crystal, case, method, remark, E_vac − E_CBM(bulk) averaged over both faces [eV]
unsupported 7-cation-layer ZrO₂ (110) slab cleaved from the tetragonal P42/nmc phase, "indices defined for lattice constants 3.6, 3.6, 5.2 Å, nothing adsorbed", HSE06 on r²SCAN+rVV10 geometries, not checked against measurements; it may have no barrier to the lower form; only metastable; the k-mesh can miss a band edge, 3.16